Task: estimate the DFT-r2SCAN result for hexagonal Sn3AgY5 in P63/mcm, #193.
Answer: calculated band gap 0.00 eV

Q: What does DFT-HSE06 give for Sr2MnRuO6 in I4/m?
A: The calculated band gap is 0.70 eV.